Computed values

Q: What does HSE06+D3(BJ) give for a two-dimensional structure of NbMoS3Se (Pm) (2 monolayers)?
A: The computed band-gap energy is 0.00 eV.

Task: estimate the r2SCAN+D3(BJ) result for the (11-20) surface of CsRbHCl (R3m) (9.1 Å film).
Answer: computed band-gap energy 3.30 eV

Q: What does HISS give for the (110) facet of Pd7SnP2 (Fmmm) (5.9 Å thick)?
A: The computed band-gap energy is 0.00 eV.

Task: estimate the HSE result for the (100) surface of CaMnAsH (P4/nmm) (7.6 Å film).
Answer: computed band-gap energy 0.00 eV

Q: What does HSE give for LiLuTe2 (P-3m1)?
A: The computed band-gap energy is 1.68 eV.

Task: estimate the HSE06+D3(BJ) result for a sheet of HfTeSe4 (P2/m) (1 layer).
Answer: computed band-gap energy 1.49 eV

Q: What does HSE give for the (100) facet of V3C (Pnma) (8.2 Å thick)?
A: The computed band-gap energy is 0.00 eV.

Task: estimate the WC result for the (001) facet of Nb3Ga2C (P4132) (3.5 Å thick).
Answer: computed band-gap energy 0.00 eV

Q: What does HSEsol give for Pt7Zn2 (P-31m)?
A: The computed band-gap energy is 0.00 eV.

Task: estimate the HISS result for the (11-20) facet of Nb4AgSnC2 (P-6m2) (6.3 Å thick).
Answer: computed band-gap energy 0.00 eV

Task: estimate the vdW-DF result for AlIn2Ga5As7Sb (Pm).
Answer: computed band-gap energy 0.00 eV

Q: What does HSE give for the (311) facet of Mg3Ga (Pm-3m) (11.7 Å thick)?
A: The computed band-gap energy is 0.00 eV.

Task: estimate the GGA-PBEsol result for the (110) facet of Ag2O3 (silver sesquioxide) (Fdd2) (12.1 Å thick) (remark: doubtful: the gap is so narrow that the bands may be crossed or inverted).
Answer: computed band-gap energy 0.08 eV

Task: estimate the HSE result for the (010) facet of La2RuFeSi4 (Amm2) (4.2 Å thick).
Answer: computed band-gap energy 0.00 eV

Task: estimate the r2SCAN+D3(BJ)-ATM+SOC result for the (010) surface of Sc6Ge2PTe3 (C2/m) (11.8 Å film).
Answer: computed band-gap energy 0.00 eV

Task: estimate the r²SCAN result for the (110) facet of Rb2HgO2 (I4/mmm) (5.8 Å thick).
Answer: computed band-gap energy 2.61 eV

Task: estimate the HSE result for the (101) facet of Ca5Pd4Ag (P4/mmm) (13.7 Å thick).
Answer: computed band-gap energy 0.00 eV

Task: estimate the WC result for MgGa3 (Pm-3m).
Answer: computed band-gap energy 0.00 eV

Task: estimate the HSE result for Mo2Ir3Pt3 (Pm).
Answer: computed band-gap energy 0.00 eV

Task: estimate the DFT-LDA result for a slab model of the (010) surface of CaO3 (thickness t ≈ 9 Å).
Answer: computed band-gap energy 2.35 eV

Task: estimate the AM05 result for a slab model of the (010) surface of Mg2ZnSi (roughly 8 angstroms thick, using the ordered phase's crystallographic axes, outermost magnesium atoms replaced by cadmium).
Answer: computed band-gap energy 0.00 eV

Q: What does HSE12s give for the (110) surface of Zr2PdAl (P4/mmm) (10.6 Å film)?
A: The computed band-gap energy is 0.00 eV.

Q: What does GGA-PBEsol give for CaInO2Cl (C2/m)?
A: The computed band-gap energy is 2.86 eV.

Task: estimate the HSEsol result for the (100) surface of RbSrSb (P4/nmm) (8.4 Å film).
Answer: computed band-gap energy 1.09 eV

Q: What does HSE06+D3(BJ) give for a two-dimensional structure of Ga6Te3SeS2 (Cm) (1L)?
A: The computed band-gap energy is 2.43 eV.

Task: estimate the BEEF-vdW result for CoPt (P-3m1).
Answer: computed band-gap energy 0.00 eV
As measured, CoPt (phase not stated) has a band gap of 0 eV (metallic, no gap).

Task: estimate the HSE result for the (100) facet of CuGa2AsTe2 (I-4m2) (8.3 Å thick).
Answer: computed band-gap energy 0.70 eV

Task: estimate the GGA-PBEsol result for BaSiF6 (barium fluosilicate) (R-3m).
Answer: computed band-gap energy 7.67 eV

Task: estimate the rVV10 result for a sheet of Mo2SSe2Te (Cm) (3 layers).
Answer: computed band-gap energy 0.64 eV

Task: estimate the r2SCAN+rVV10 result for Ni7In3 (C2/m).
Answer: computed band-gap energy 0.00 eV

Q: What does HSE give for ScCuSeS (Cm)?
A: The computed band-gap energy is 1.81 eV.

Q: What does HSE give for the (100) facet of SnGeTe2 (Fdd2) (10.8 Å thick)?
A: The computed band-gap energy is 0.47 eV.